First-principles data

Compound  Case  Theory  Remark  Result
non-crystalline SiO2  one He atom, lowest-energy interstitial site of one cell, centre 3.05 Å from the nearest pristine host atom, shortest contact with the host He···O 3.05 Å, static configuration  r2SCAN+rVV10  a learned potential made the glass  harmonic wavenumber of the guest with the glass held still (highest mode) 80 cm-1; harmonic wavenumber of the guest with the glass held still (2nd highest mode) 70 cm-1
BPSG dielectric containing three boron and two phosphorus atoms per 14 silicon atoms (represented by Si28B6P4O75)  one Cl2 molecule, lowest-energy interstitial site of one cell, centre 3 Å from the nearest pristine host atom, shortest contact with the host Cl···O 2.94 Å, static configuration  r2SCAN+rVV10  the glass is a bond-switching model  harmonic wavenumber of the guest with the glass held still (highest mode) 540 cm-1; harmonic wavenumber of the guest with the glass held still (2nd highest mode) 120 cm-1; harmonic wavenumber of the guest with the glass held still (3rd highest mode) 100 cm-1; harmonic wavenumber of the guest with the glass held still (4th highest mode) 80 cm-1; harmonic wavenumber of the guest with the glass held still (5th highest mode) 60 cm-1; harmonic wavenumber of the guest with the glass held still (6th highest mode) 40 cm-1
amorphous SiO_x network with stoichiometry x = 1.75 (represented by Si40O70)  one H2O molecule, at the transition state in the bottleneck of one simulation cell, within a ring of 7 Si and 5 O, centered 1.97 Å from the nearest atom of the unperturbed glass, shortest contact H···O 2.16 Å  r2SCAN+rVV10  the glass is a bond-switching model  harmonic wavenumber of the guest with the glass held still (highest mode) 3830 cm-1; harmonic wavenumber of the guest with the glass held still (2nd highest mode) 3740 cm-1; harmonic wavenumber of the guest with the glass held still (3rd highest mode) 1620 cm-1; harmonic wavenumber of the guest with the glass held still (4th highest mode) 470 cm-1; harmonic wavenumber of the guest with the glass held still (5th highest mode) 390 cm-1; harmonic wavenumber of the guest with the glass held still (6th highest mode) 370 cm-1
hydrogenated amorphous silicon carbonitride (a-SiCN:H, 21 at.% H, Si46N32C26H28 cell)  one Xe atom, transition state at the bottleneck of one simulation cell, in a ring of 6 Si, 3 C and 3 N atoms, centered 1 Å from the nearest atom of the unperturbed glass, shortest contact Xe–H 2.07 Å  r2SCAN+rVV10  the glass is a bond-switching model  harmonic wavenumber of the guest with the glass held still (highest mode) 210 cm-1; harmonic wavenumber of the guest with the glass held still (2nd highest mode) 170 cm-1
porous low-k organosilicate glass (SiCOH) with two methyl groups per three Si atoms (simulated as Si27C18O45H54)  one NH3 molecule, lowest-energy interstitial site of one cell, centre 2.77 Å from the nearest pristine host atom, shortest contact with the host H···O 2.31 Å, static configuration  r2SCAN+rVV10  the glass is a bond-switching model  harmonic wavenumber of the guest with the glass held still (highest mode) 3560 cm-1; harmonic wavenumber of the guest with the glass held still (2nd highest mode) 3550 cm-1; harmonic wavenumber of the guest with the glass held still (3rd highest mode) 3430 cm-1; harmonic wavenumber of the guest with the glass held still (4th highest mode) 1650 cm-1; harmonic wavenumber of the guest with the glass held still (5th highest mode) 1650 cm-1; harmonic wavenumber of the guest with the glass held still (6th highest mode) 1070 cm-1
non-crystalline TiO2  one He atom, lowest-energy interstitial site of one cell, centre 2.32 Å from the nearest pristine host atom, shortest contact with the host He···O 2.40 Å, static configuration  r2SCAN+rVV10  a learned potential made the glass  harmonic wavenumber of the guest with the glass held still (highest mode) 350 cm-1; harmonic wavenumber of the guest with the glass held still (2nd highest mode) 280 cm-1; harmonic wavenumber of the guest with the glass held still (3rd highest mode) 190 cm-1
amorphous Si40O40N18C10H14 cell representing SiOCN with 11 at.% H  one Kr atom, lowest-energy interstitial site of one cell, centre 2.87 Å from the nearest pristine host atom, shortest contact with the host Kr···H 2.88 Å, static configuration  r2SCAN+rVV10  the glass is a bond-switching model  harmonic wavenumber of the guest with the glass held still (highest mode) 50 cm-1; harmonic wavenumber of the guest with the glass held still (2nd highest mode) 40 cm-1; harmonic wavenumber of the guest with the glass held still (3rd highest mode) 30 cm-1
hydrogenated amorphous carbon (a-C:H, 36 at.% H, C96H54 cell)  one NO molecule, lowest-energy interstitial site of one cell, centre 2.25 Å from the nearest pristine host atom, shortest contact with the host O···H 2.31 Å, static configuration  r2SCAN+rVV10  the glass is a bond-switching model; the search can miss sites where the gas takes an electron or reacts  harmonic wavenumber of the guest with the glass held still (highest mode) 1840 cm-1; harmonic wavenumber of the guest with the glass held still (2nd highest mode) 200 cm-1; harmonic wavenumber of the guest with the glass held still (3rd highest mode) 170 cm-1; harmonic wavenumber of the guest with the glass held still (4th highest mode) 160 cm-1; harmonic wavenumber of the guest with the glass held still (5th highest mode) 100 cm-1; harmonic wavenumber of the guest with the glass held still (6th highest mode) 60 cm-1
a-SiO2 (1 OH per 6 Si, Si36O75H6 supercell)  one H2O molecule, lowest-energy interstitial site of one cell, centre 2.41 Å from the nearest pristine host atom, shortest contact with the host O···H 1.65 Å, static configuration  r2SCAN+rVV10  the glass is a bond-switching model  harmonic wavenumber of the guest with the glass held still (7th highest mode) 220 cm-1; harmonic wavenumber of the guest with the glass held still (8th highest mode) 160 cm-1; harmonic wavenumber of the guest with the glass held still (9th highest mode) 130 cm-1
non-crystalline HfO2  one Ne atom, lowest-energy interstitial site of one cell, centre 2.33 Å from the nearest pristine host atom, shortest contact with the host Ne···O 2.44 Å, static configuration  r2SCAN+rVV10  a learned potential made the glass; bonds of the glass change; a structure isn't fully relaxed  harmonic wavenumber of the guest with the glass held still (highest mode) 250 cm-1; harmonic wavenumber of the guest with the glass held still (2nd highest mode) 190 cm-1; harmonic wavenumber of the guest with the glass held still (3rd highest mode) 140 cm-1
methyl-terminated OSG (SiCOH) with Me/Si ≈ 0.33 (Si30C10O55H30 cell)  one NH3 molecule, lowest-energy interstitial site of one cell, centre 2.22 Å from the nearest pristine host atom, shortest contact with the host N···Si 2.01 Å, static configuration  r2SCAN+rVV10  the glass is a bond-switching model  harmonic wavenumber of the guest with the glass held still (7th highest mode) 740 cm-1; harmonic wavenumber of the guest with the glass held still (8th highest mode) 730 cm-1; harmonic wavenumber of the guest with the glass held still (9th highest mode) 410 cm-1; harmonic wavenumber of the guest with the glass held still (10th highest mode) 250 cm-1; harmonic wavenumber of the guest with the glass held still (11th highest mode) 220 cm-1; harmonic wavenumber of the guest with the glass held still (12th highest mode) 200 cm-1
amorphous silicon oxyfluoride (SiOF) whose F atomic fraction is 7% (represented by Si36F8O68)  one Cl2 molecule, saddle point at one simulation cell's bottleneck, Si11O11 ring, centered 1.98 Å from the closest atom of the pristine glass, closest contact Cl···F = 2.76 Å  r2SCAN+rVV10  the glass is a bond-switching model  harmonic wavenumber of the guest with the glass held still (highest mode) 550 cm-1; harmonic wavenumber of the guest with the glass held still (2nd highest mode) 190 cm-1; harmonic wavenumber of the guest with the glass held still (3rd highest mode) 180 cm-1; harmonic wavenumber of the guest with the glass held still (4th highest mode) 140 cm-1; harmonic wavenumber of the guest with the glass held still (5th highest mode) 100 cm-1
amorphous Ta2O5  one Ar atom, at one cell's bottleneck, in a ring of 5 Ta and 5 O atoms, centred 0.56 Å from the nearest atom of the undisturbed glass, closest contact Ar to O 2.55 Å, at the transition state  r2SCAN+rVV10  a learned potential made the glass; bonds of the glass change  harmonic wavenumber of the guest with the glass held still (highest mode) 320 cm-1; harmonic wavenumber of the guest with the glass held still (2nd highest mode) 270 cm-1
hydrogenated amorphous silicon nitride (SiN:H) with 20% H (modelled as Si44N62H26)  one CO molecule, at one cell's bottleneck, centred 1.66 Å from the nearest atom of the undisturbed glass, closest contact C to H 2.24 Å, at the transition state  r2SCAN+rVV10  the glass is a bond-switching model; bonds of the glass change; for the intact gas, which may also react with the glass; the gas reacts beyond the saddle  harmonic wavenumber of the guest with the glass held still (highest mode) 1980 cm-1; harmonic wavenumber of the guest with the glass held still (2nd highest mode) 460 cm-1; harmonic wavenumber of the guest with the glass held still (3rd highest mode) 360 cm-1; harmonic wavenumber of the guest with the glass held still (4th highest mode) 280 cm-1; harmonic wavenumber of the guest with the glass held still (5th highest mode) 180 cm-1
non-crystalline Si4O5N2  one CH4 molecule, lowest-energy interstitial site of one cell, centre 2.84 Å from the nearest pristine host atom, shortest contact with the host H···O 2.54 Å, static configuration  r2SCAN+rVV10  a learned potential made the glass  harmonic wavenumber of the guest with the glass held still (13th highest mode) 180 cm-1; harmonic wavenumber of the guest with the glass held still (14th highest mode) 150 cm-1; harmonic wavenumber of the guest with the glass held still (15th highest mode) 100 cm-1
non-crystalline Si3N4  one Ne atom, lowest-energy interstitial site of one cell, centre 2.69 Å from the nearest pristine host atom, shortest contact with the host Ne···N 2.72 Å, static configuration  r2SCAN+rVV10  a learned potential made the glass  harmonic wavenumber of the guest with the glass held still (highest mode) 190 cm-1; harmonic wavenumber of the guest with the glass held still (2nd highest mode) 140 cm-1; harmonic wavenumber of the guest with the glass held still (3rd highest mode) 140 cm-1
organosilicate glass (SiCOH) with CH2 as a quarter of its bridges (modelled as Si32C16O48H32)  one Xe atom, at one cell's bottleneck, in a ring of 10 Si, 3 C and 7 O atoms, centred 1.27 Å from the nearest atom of the undisturbed glass, closest contact Xe to H 2.57 Å, at the transition state  r2SCAN+rVV10  the glass is a bond-switching model  harmonic wavenumber of the guest with the glass held still (highest mode) 130 cm-1; harmonic wavenumber of the guest with the glass held still (2nd highest mode) 70 cm-1
non-crystalline Ga2O3  one H2O molecule, lowest-energy interstitial site of one cell, centre 2.24 Å from the nearest pristine host atom, shortest contact with the host H···O 1.45 Å, static configuration  r2SCAN+rVV10  a learned potential made the glass; bonds of the glass change; for the intact gas, which may also react with the glass; a lower site may be missing  harmonic wavenumber of the guest with the glass held still (highest mode) 2780 cm-1; harmonic wavenumber of the guest with the glass held still (2nd highest mode) 2650 cm-1; harmonic wavenumber of the guest with the glass held still (3rd highest mode) 1600 cm-1; harmonic wavenumber of the guest with the glass held still (4th highest mode) 1150 cm-1; harmonic wavenumber of the guest with the glass held still (5th highest mode) 960 cm-1; harmonic wavenumber of the guest with the glass held still (6th highest mode) 880 cm-1
PSG with a cation fraction P/(P + Si) of 1/9 (model Si32P4O74)  one Ne atom, lowest-energy interstitial site of one cell, centre 2.96 Å from the nearest pristine host atom, shortest contact with the host Ne···O 2.96 Å, static configuration  r2SCAN+rVV10  the glass is a bond-switching model  harmonic wavenumber of the guest with the glass held still (highest mode) 60 cm-1; harmonic wavenumber of the guest with the glass held still (2nd highest mode) 50 cm-1
Si22C22O33H66 model of organosilicate glass (SiCOH) with a methyl-to-silicon ratio of 1  one HCl molecule, lowest-energy interstitial site of one cell, centre 1.41 Å from the nearest pristine host atom, shortest contact with the host H···O 1.78 Å, static configuration  r2SCAN+rVV10  the glass is a bond-switching model  harmonic wavenumber of the guest with the glass held still (highest mode) 2500 cm-1; harmonic wavenumber of the guest with the glass held still (2nd highest mode) 630 cm-1; harmonic wavenumber of the guest with the glass held still (3rd highest mode) 460 cm-1; harmonic wavenumber of the guest with the glass held still (4th highest mode) 130 cm-1; harmonic wavenumber of the guest with the glass held still (5th highest mode) 80 cm-1; harmonic wavenumber of the guest with the glass held still (6th highest mode) 60 cm-1
amorphous AlN  one H2O molecule, at one cell's lowest site, centred 1.83 Å from the nearest atom of the undisturbed glass, closest contact H to N 1.36 Å, at rest  r2SCAN+rVV10  a learned potential made the glass; bonds of the glass change; for the intact gas, which may also react with the glass  harmonic wavenumber of the guest with the glass held still (highest mode) 2940 cm-1; harmonic wavenumber of the guest with the glass held still (2nd highest mode) 2020 cm-1; harmonic wavenumber of the guest with the glass held still (3rd highest mode) 1620 cm-1; harmonic wavenumber of the guest with the glass held still (4th highest mode) 1360 cm-1; harmonic wavenumber of the guest with the glass held still (5th highest mode) 1130 cm-1; harmonic wavenumber of the guest with the glass held still (6th highest mode) 870 cm-1
non-crystalline Si2N2O  one He atom, bottleneck in one glass cell, saddle-point geometry, ring composition 5 Si + 3 N + 2 O, center-to-nearest-atom distance 1.58 Å in the unperturbed host, shortest contact r(He···O) = 1.99 Å  r2SCAN+rVV10  a learned potential made the glass  harmonic wavenumber of the guest with the glass held still (highest mode) 860 cm-1; harmonic wavenumber of the guest with the glass held still (2nd highest mode) 520 cm-1
amorphous HfSiO4  one H2O molecule, at one cell's lowest site, centred 2.44 Å from the nearest atom of the undisturbed glass, closest contact H to O 1.57 Å, at rest  r2SCAN+rVV10  a learned potential made the glass; bonds of the glass change; for the intact gas, which may also react with the glass  harmonic wavenumber of the guest with the glass held still (7th highest mode) 600 cm-1; harmonic wavenumber of the guest with the glass held still (8th highest mode) 290 cm-1; harmonic wavenumber of the guest with the glass held still (9th highest mode) 220 cm-1
amorphous Si28B24N54C8H10 cell representing SiBCN with 8 at.% H  one triplet O2 molecule, lowest-energy interstitial site of one cell, centre 3 Å from the nearest pristine host atom, shortest contact with the host O···H 2.60 Å, static configuration  r2SCAN+rVV10  the glass is a bond-switching model; the search can miss sites where the gas takes an electron or reacts  harmonic wavenumber of the guest with the glass held still (highest mode) 1600 cm-1; harmonic wavenumber of the guest with the glass held still (2nd highest mode) 110 cm-1; harmonic wavenumber of the guest with the glass held still (3rd highest mode) 100 cm-1; harmonic wavenumber of the guest with the glass held still (4th highest mode) 80 cm-1; harmonic wavenumber of the guest with the glass held still (5th highest mode) 70 cm-1; harmonic wavenumber of the guest with the glass held still (6th highest mode) 40 cm-1